Calculated properties

| compound | symmetry | case | theory | remark | result |
|---|---|---|---|---|---|
| ScNb3Zr2 | P-62m | - | PET-OMat-S (machine-learned potential) | - | lowest optical phonon at the zone centre (negative if imaginary) -47.90 cm⁻¹ |
| SnPb3Ge4 | P3m1 | - | LDA | - | lowest optical phonon at the zone centre (negative if imaginary) 21.62 cm⁻¹ |
| PdCu4Sb | F-43m | at 12 GPa | PBEsol | - | lowest optical phonon at the zone centre (negative if imaginary) 47.29 cm⁻¹ |
| CaCdO2 | P4/mmm | - | LDA | - | lowest optical phonon at the zone centre (negative if imaginary) 139.4 cm⁻¹ |
| SrMg2AsBi | P3m1 | - | PBEsol | - | lowest optical phonon at the zone centre (negative if imaginary) 75.76 cm⁻¹; mean lattice thermal conductivity at 300 K 3.206 W/(m K); lattice thermal conductivity across the c axis at 300 K 3.335 W/(m K); lattice thermal conductivity along the c axis at 300 K 2.948 W/(m K); mean lattice thermal conductivity at 300 K with a single isotope of each element 3.224 W/(m K) |
| rock-salt zirconium nitride | Fm-3m | -1.6% biaxial strain in the (111) plane | PBEsol | - | lowest optical phonon at the zone centre (negative if imaginary) 513.1 cm⁻¹ |
| Y3Fe2Cd | P4/mmm | on the lattice of Y3Fe2Zn | PET-OMat-S (machine-learned potential) | - | lowest optical phonon at the zone centre (negative if imaginary) 56.40 cm⁻¹ |
| SrCuSeF | P4/nmm | on the lattice of SrCuSF | PBEsol | - | lowest optical phonon at the zone centre (negative if imaginary) 70.38 cm⁻¹ |
| molybdenum diarsenide | C2/m | +4.5% uniaxial strain along [001] | MACE-MPA-0 (machine-learned potential) | - | lowest optical phonon at the zone centre (negative if imaginary) 126.5 cm⁻¹ |
| ZrTiSnS6 | P3m1 | +2% uniaxial strain along [11-20] | rVV10 | doubtful: the cells may differ in a second way, such as a distortion that only some of them made, so their differences needn't come from the stated change | lowest optical phonon at the zone centre (negative if imaginary) -42.45 cm⁻¹ |
| Fr2K3Cl5 | C2/m | - | PET-MAD-S 1.6 (machine-learned potential) | - | lowest optical phonon at the zone centre (negative if imaginary) 26.71 cm⁻¹ |
| Pt4Pd6LiNi | I4/mmm | - | PBEsol | - | lowest optical phonon at the zone centre (negative if imaginary) 63.43 cm⁻¹ |
| MgCdInBi | Pmmm | -2.4% uniaxial strain along [001] | HSE06 | - | lowest optical phonon at the zone centre (negative if imaginary) 12.45 cm⁻¹ |
| BaScSiF | P4/nmm | +0.75% biaxial strain in the (100) plane | PBEsol | - | lowest optical phonon at the zone centre (negative if imaginary) 61.43 cm⁻¹ |
| CdAl4As4S | R3m | +0.5% biaxial strain in the (10-10) plane | r²SCAN | - | lowest optical phonon at the zone centre (negative if imaginary) 42.05 cm⁻¹ |
| Y2Rh4AlGa3 | Amm2 | - | r²SCAN | - | lowest optical phonon at the zone centre (negative if imaginary) 68.08 cm⁻¹ |
| Ge2Si3C2 | R3m | - | MACE-MPA-0 (machine-learned potential) | - | lowest optical phonon at the zone centre (negative if imaginary) 46.22 cm⁻¹ |
| 4H(a)-tantalum diselenide | - | -3% biaxial strain in the (0001) plane, other dimensions held | rVV10 | - | lowest optical phonon at the zone centre (negative if imaginary) 15.39 cm⁻¹ |
| ordered Cd0.5Hg0.5S0.25Se0.25Te0.5 | Cmm2 | - | r²SCAN | - | lowest optical phonon at the zone centre (negative if imaginary) 13.10 cm⁻¹ |
| lead zirconate | Ima2 | - | PBEsol | - | lowest optical phonon at the zone centre (negative if imaginary) 54.52 cm⁻¹ |
| chalcopyrite zinc tin arsenide | - | -0.8% uniaxial strain along [001] | vdW-DF2 | - | lowest optical phonon at the zone centre (negative if imaginary) 54.00 cm⁻¹ |
| Fr2AsCl5 | I4mm | -0.75% biaxial strain in the (001) plane | r²SCAN | - | lowest optical phonon at the zone centre (negative if imaginary) 30.25 cm⁻¹; mean electronic relative permittivity 2.792; long-wavelength refractive index (mean over directions) 1.671; birefringence (extraordinary less ordinary index) -0.121 |
| hafnium germanate | I-4m2 | - | SevenNet-0 (machine-learned potential) | - | lowest optical phonon at the zone centre (negative if imaginary) 122.8 cm⁻¹ |
| V5Pd | Cmmm | at 3 GPa | MACE-MPA-0 (machine-learned potential) | - | lowest optical phonon at the zone centre (negative if imaginary) 112.3 cm⁻¹ |